r2SCAN+rVV10 gives tetragonal MgCdSn2P4 (space group I-4) an energy of formation of -0.28 eV/atom.

HSE06 predicts that wurtzite-stannite copper cadmium germanium sulfide has a net moment of 0.00 μB/atom.

AMSET (on HSE06's bands) predicts that hexagonal Ca3BiN (space group P63/mmc) has a mobility of electrons in the photodiode of 463.7 cm²/(V s) and a mobility of holes in the photodiode of 198.6 cm²/(V s).

r2SCAN+rVV10 predicts that the (001) facet of tetragonal Mg2HgZn2Se5 (space group I-4m2) has an ionization energy of 6.15 eV.

r2SCAN predicts that TaVW (space group Imma) has a shear modulus of 103 GPa and a Young's modulus of 271 GPa.

r2SCAN+rVV10 gives cubic Cs2HgAsBr6 (space group Fm-3m) a plasma frequency along a of 2.76 eV, a plasma frequency along b of 2.76 eV, a plasma frequency along c of 2.76 eV and a highest plasma frequency of any direction of 2.76 eV.

r2SCAN gives monoclinic Sr3Ge2Sb4 (space group P21/c) an electronic permittivity of 11.86.

PBEsol predicts that B2 rhodium aluminide (space group Pm-3m) has a resistivity at 300 K of a square wire 8 nm wide of 35.2 μΩ cm.

r2SCAN+rVV10 gives Y3NiSn3 (space group Imm2) a bulk modulus of 75 GPa.

PBEsol gives the (112) facet of orthorhombic Ca2Au3Ga2 (space group Cmcm) a work function of 3.66 eV.

G0W0 with the Bethe-Salpeter equation (from r2SCAN) predicts that pyrite-type MgSe2 (space group Pa-3) has an energy of the lowest direct exciton by G0W0 and the Bethe-Salpeter equation of 3.14 eV and a theoretical binding energy of the exciton that the optical gap counts of 0.30 eV.

r2SCAN+rVV10 predicts that the (11-21) facet of trigonal BaCu2SnS4 (barium copper tin sulfide) (space group P3121) (remark: may be polar) has a surface energy of 0.71 J/m2.